Simulation summary

Task: estimate the ωB97M-V//ωB97X-D3(BJ) result for dissociative electron attachment to gas-phase AlCl3(CO) giving AlCl2(CO)⁻ (a weakly bound complex of fragments) + Cl (remark: not checked against measurements).
Answer: thermochemical threshold energy at 0 K 2.94 eV

Q: What does ωB97M-V//ωB97X-D3(BJ) give for the gas-phase dissociative ionization e⁻ + Si(OMe)3(O2CH) → Si(OMe)3⁺ + O2CH + 2 e⁻ (remark: not checked against measurements)?
A: The thermochemical threshold energy at 0 K is 11.57 eV.

Q: What does CCSD(T)//ωB97X-D3(BJ) give for electron-impact ion-pair formation from gas-phase AlO(OH) giving Al(OH)⁺ and O⁻ (remark: not checked against measurements)?
A: The thermochemical threshold energy at 0 K is 11.93 eV.

Task: estimate the CCSD(T)//ωB97X-D3(BJ) result for dissociative ionization of gaseous GaCl2(OSiH3) by electron impact to give GaCl2, rearranged SiH3O⁺ and 2 outgoing electrons (remark: not checked against measurements).
Answer: thermochemical threshold energy at 0 K 10.73 eV

Task: estimate the PBE0-D3(BJ)//ωB97X-D3(BJ) result for the gas-phase dissociative electron attachment e⁻ + Ge(OH)(hfac) → Ge(OH)⁻ + hfac (hfac: hexafluoroacetylacetonato) (remark: not checked against measurements).
Answer: thermochemical threshold energy at 0 K 3.50 eV

Task: estimate the PBE0-D3(BJ)//ωB97X-D3(BJ) result for the gas-phase dissociative ionization e⁻ + Ni(CO)3(SMe2) → Ni(CO)3⁺ + Me2S + 2 e⁻ (remark: not checked against measurements; the double hybrid and the other functionals disagree).
Answer: thermochemical threshold energy at 0 K 8.70 eV

Task: estimate the ωB97M-V//ωB97X-D3(BJ) result for electron-impact polar dissociation of SbO gas to O⁻ + Sb⁺ (remark: not checked against measurements; an atom's spin-orbit lowering may be too small).
Answer: thermochemical threshold energy at 0 K 11.21 eV

Q: What does r2SCAN-D4//ωB97X-D3(BJ) give for the appearance of N⁺ from gaseous HCN under electron impact (co-products: CH + 2 e⁻) (parent molecule: hydrogen cyanide)?
A: The thermochemical threshold energy at 0 K is 24.35 eV.

Q: What does PBE0-D3(BJ)//ωB97X-D3(BJ) give for the gas-phase dissociative ionization e⁻ + PMe2(OSiMe3) → PMe2⁺ + OSiMe3 + 2 e⁻ (remark: not checked against measurements)?
A: The thermochemical threshold energy at 0 K is 12.08 eV.

Q: What does B2GP-PLYP-D3(BJ)//ωB97X-D3(BJ) give for the gas-phase electron-impact dissociative ionization BeS + e⁻ → S⁺ + Be + 2e⁻ (remark: not checked against measurements)?
A: The thermochemical threshold energy at 0 K is 13.53 eV.

Q: What does PBE0-D3(BJ)//ωB97X-D3(BJ) give for the appearance of Cl⁺ from gaseous MgClBr under electron impact (co-products: MgBr + 2 e⁻) (remark: not checked against measurements)?
A: The thermochemical threshold energy at 0 K is 17.55 eV.

Q: What does B2GP-PLYP-D3(BJ)//ωB97X-D3(BJ) give for the gas-phase dissociative electron attachment e⁻ + AlMe2(OPh) → AlMe2⁻ + OPh (remark: not checked against measurements; spin-contaminated)?
A: The thermochemical threshold energy at 0 K is 3.75 eV.